Computed values

Compound & Space group & System & Theory & Remark & Calculated band gap [eV] & measured \\
\hline
ZrNb$_2$O$_7$ & Ima2 & - & r²SCAN+rVV10 & - & 2.92 & - \\
Ag$_2$In$_2$Te$_3$S & C2 & - & HSE06 hybrid DFT & - & 1.06 & - \\
antifluorite distrontium silicide & - & - & HSE06 hybrid DFT & - & 0.77 & - \\
Nd$_4$CuMn$_3$P$_3$O$_4$Te & P4/nmm & - & r2SCAN meta-GGA & 4f levels left out & 0.36 & - \\
LiAlSiO$_4$·H$_2$O & Pna2$_1$ & - & HSE06 hybrid DFT & - & 6.67 & - \\
pyrite platinum pernitride & - & - & HSE06 hybrid DFT & - & 2.46 & - \\
Hf$_2$Co$_3$Al & P6$_3$/mmc & - & r2SCAN meta-GGA & - & 0.00 & - \\
ZnNi$_3$O$_4$ & Pm$\bar{3}$m & - & HSE06 hybrid DFT & - & 3.66 & - \\
Mn$_2$Au$_2$O$_5$ & P2/c & - & r²SCAN+U & - & 0.00 & - \\
BiCd2Cl7 & P21 & - & HSE06 hybrid DFT & - & 4.26 & - \\
Ga$_3$WN$_5$ & R3m & - & r2SCAN meta-GGA & - & 0.58 & - \\
Li$_2$MnSiO$_4$(O$_2$) & P2$_1$/m & - & HSE06 hybrid DFT & - & 2.65 & - \\
ScIn(BO3)2 & R-3 & - & DD-RSH-CAM with spin-orbit coupling & - & 7.64 & - \\
HoTi$_2$Al & P6$_3$/mmc & - & r2SCAN meta-GGA & 4f levels left out & 0.00 & - \\
Ti$_2$Mo$_3$Al$_5$ & Cmmm & - & r2SCAN meta-GGA & - & 0.00 & - \\
TiV2O6 & P42/m & - & r²SCAN+U & - & 0.86 & - \\
Rb3SeS2 & Pbam & - & DD-RSH-CAM with spin-orbit coupling & - & 3.47 & - \\
germanium disulfide & C2/c & - & DD-r²SCANH with spin-orbit coupling & - & 3.00 & GeS2 (amorphous): optical gap = 3.07 eV (298 K, Tauc gap) \\
MnIrPt & P4mm & - & r2SCAN meta-GGA & - & 0.00 & - \\
NiSc3O6 & P-1 & - & HSE06 hybrid DFT & - & 2.25 & - \\
Bi$_2$CdHfS$_6$ & Pbcn & nonmagnetic calculation & r²SCAN+rVV10 & - & 1.99 & - \\
LaCrO3 & Pnma & - & r²SCAN+U & - & 2.92 & band gap = 3.21 eV (powder) \\
ZnMoF$_5$ & I$\bar{4}$ & - & r²SCAN+U & - & 3.64 & - \\
Li₃YMn₂Zr₂N₆ & Pc & - & HSE06 hybrid DFT & - & 1.36 & - \\
Ag$_2$ZnSnS$_3$ & I$\bar{4}$2m & - & r²SCAN+rVV10 & - & 0.00 & - \\
Ca$_2$Y$_2$O$_5$ & P$\bar{3}$m1 & - & r2SCAN meta-GGA & - & 4.05 & - \\
MgBe$_2$H$_6$ & P2$_1$/c & - & HSE06 hybrid DFT & - & 5.06 & - \\
Bi2NiHfO6 & R3 & - & r²SCAN+U+rVV10 & - & 3.10 & - \\
SnMo$_2$Se$_5$ & P2$_1$/c & - & r²SCAN+rVV10 & - & 0.84 & - \\
rocksalt-derived Mg$_2$NbN$_3$ & C2/m & - & HSE06 hybrid DFT & - & 1.78 & - \\
phosphorus pentoxide & Fdd2 & - & r2SCAN meta-GGA & - & 6.42 & P2O5 (amorphous): optical gap = 8.6 eV (UV absorption edge) \\
Cu$_2$Ta$_3$NbO$_{11}$ & C2/c & - & r2SCAN meta-GGA & - & 1.24 & - \\